Simulation summary

Crystal; Symmetry; Case; Method; Absorption edge at α = 10 μm⁻¹ [eV]; Reflectivity at 589 nm [%]; n at 589 nm; Extinction coefficient at 589 nm; n at 193 nm; Extinction coefficient at 193 nm
HfPtS3Te; #156; +3% [0001] uniaxial strain; rev-vdW-DF2; 1.214; 39.14; 3.799; 1.392; 1.895; 1.921
Fr2TeCl6; #225; biaxially strained by +2.4% in the (110) plane; HSE06 hybrid DFT; 3.821; 9.733; 1.907; 0.000; 2.114; 1.434
SrBF5; #31; -; HSE12; 11.32; 2.779; 1.400; 0.000; 1.445; 0.000
NaF5; #141; -; r2SCAN meta-GGA; 1.309; 62.59; 1.450; 3.082; 0.831; 0.073
AuAl3In2Se8; P-4; -; mBJ; 3.058; 21.02; 2.682; 0.160; 2.543; 1.737
Rb2KNb3O9; #156; at 12 gigapascals; revPBE0; 5.067; 13.77; 2.180; 0.000; 2.665; 1.145
CaHF; Pmmn; -; r2SCAN meta-GGA; 4.707; 6.968; 1.717; 0.000; 1.846; 0.733
Hf2SnS4Se2; #156; biaxially strained by +1.5% in the (0001) plane; rev-vdW-DF2; 1.765; 39.69; 4.074; 1.130; 1.852; 2.438